At the r2SCAN molecular dynamics level, one impact of a neutral 50 eV Ar atom on clean m-HfO₂(1̄11) (incident 30° off normal, on a line 0.55 Å from Hf 1.2 Å below the top and 1.68 Å from O 0.6 Å below the top, slab at 0 K, depth measured down from the highest host atom, negative above it) (remark: one trajectory, not a mean) shows a kinetic energy of the slab (at 0.8 fs) of 0.00 eV, a kinetic energy of the slab (at 5 fs) of 0.00 eV, a kinetic energy of the slab (at 9.2 fs) of 0.00 eV, a kinetic energy of the slab (at 13.4 fs) of 0.01 eV, a kinetic energy of the slab (at 17.7 fs) of 0.16 eV and a kinetic energy of the slab (at 22.9 fs) of 5.70 eV. At the r2SCAN molecular dynamics level, one impact of a neutral 25 eV F atom on Br-Si(100)(2×1) with one Si-Br bond on each dimer atom (straight down the normal, aimed 0.93 Å off the Br atom sitting 2.1 Å above the top and 0.70 Å off the Si atom at the top, slab at 0 K, depth measured downward from the host's highest atom, negative above) (remark: one trajectory, not a mean) shows a kinetic energy of the slab (at 26.1 fs) of 5.12 eV, a kinetic energy of the slab (at 30.4 fs) of 5.11 eV, a kinetic energy of the slab (at 44.7 fs) of 8.03 eV, a kinetic energy of the slab (at 68.4 fs) of 17.45 eV, a kinetic energy of the slab (at 160 fs) of 6.49 eV and a kinetic energy of the slab (at 363.5 fs) of 8.79 eV. At the r2SCAN molecular dynamics level, one impact of a neutral 35 eV Ar atom on initially bare Cu(111), after adding 9.1 Cl per nm² (incident along the normal, aimed at a point 0.1 Å from the middle of the widest gap between the top atoms, on a line that passes 0.09 Å from Cu 0.5 Å below the top and 1.39 Å from Cu 2.5 Å below the top, slab at 0 K, depths below the host's highest atom, negative above it) (remark: one trajectory, not a mean) shows a kinetic energy of the slab (at 1 fs) of 0.00 eV, a kinetic energy of the slab (at 6 fs) of 0.00 eV, a kinetic energy of the slab (at 11 fs) of 0.00 eV, a kinetic energy of the slab (at 16 fs) of 0.00 eV, a kinetic energy of the slab (at 21.4 fs) of 0.86 eV and a kinetic energy of the slab (at 23.9 fs) of 6.80 eV. At the r2SCAN molecular dynamics level, one impact of a neutral 25 eV Ar atom on α-quartz SiO₂(0001) slab carrying 9.7 geminal silanols per nm², onto which 2.8 HF per nm² were placed (normal impact, aimed 0.1 Å from the top Si atom, perpendicular distances of the path 1.57 Å to H 1.6 Å above the top and 1.78 Å to O 1.6 Å above the top, slab temperature 0 K, depth zero at the host's highest atom, positive into the slab, negative above) (remark: the total energy wasn't well conserved; one trajectory, not a mean) shows a kinetic energy of the slab (at 37.1 fs) of 5.38 eV, a kinetic energy of the slab (at 40.1 fs) of 8.35 eV, a kinetic energy of the slab (at 99.8 fs) of 10.67 eV, a kinetic energy of the slab (at 196.9 fs) of 11.62 eV, a kinetic energy of the slab (at 258.3 fs) of 9.94 eV and a kinetic energy of the slab (at 351.9 fs) of 6.69 eV.